Within GGA-PBE, AlFe3SiY (space group P63/mmc) (with the lattice vectors of YRu3AlSi) is found to have a mean nearest-neighbour distance of 2.588 Å and an average nearest-neighbor distance at the 8-coordinate Fe site of 2.616 Å.

vanadium dibromide (space group P-3m1) (with the lattice vectors of VI2) was studied in HSEsol, where its net magnetic moment μ equals 1.0 Bohr magnetons per atom.

A sheet of WMoSe4 (+2% biaxial strain in its plane) was studied in GGA-PBEsol, where its CBM depth below vacuum equals 4.0 eV.

FeLaSi (space group P4/nmm) (uniaxial strain ∥ [001]: -4.5%) was studied in GGA-PBEsol (remark: without LO-TO splitting), where its maximum zone-center phonon frequency (no LO-TO splitting) equals 381 cm^-1.

Within GGA-PBE, FeMoTi2 (space group P2/m) (uniaxial [001] strain of +2%, laterally clamped) is found to have a net magnetic moment μ of 0.1 Bohr magnetons per atom.

caesium auride (space group Pm-3m) (uniaxial [111] strain of -2.25%, laterally clamped) was studied in LDA (remark: doubtful), where its static dielectric constant equals 10.

Within HSE, PtPdSe2S2 (space group P21) is found to have a theoretical bandgap of 1.0 eV.

tripotassium phosphide (space group P63/mmc) was studied in LDA, where its hole conductivity effective mass (directional harmonic mean) equals 1.509 m₀.

α-tungstic oxide (space group P4/nmm) (under biaxial strain of -4.5% in the (110) plane, other dimensions fixed) was studied in GW (G0W0@PBE), where its theoretical smallest valence-to-conduction band gap at the same k-point equals 1.213 eV. In experiments on unstrained WO3 (P21/c), the smallest direct gap is 3.5 eV (direct optical gap, photoelectrochemical).

Within GGA-PBEsol, GaInMgO4 (space group R3m) (with the lattice vectors of CdInGaO4) is found to have a lowest zone-center optical phonon frequency (negative if imaginary) of 92.50 cm^-1.

Within SevenNet-0 (machine-learned potential), AlCuTi2 (space group P3m1) (remark: without LO-TO splitting) is found to have a maximum zone-center phonon frequency (no LO-TO splitting) of 232 cm^-1.

Within LDA, HSi3 (space group P-3m1) (+2% (0001) biaxial strain) is found to have a theoretical bandgap of 0.8 eV.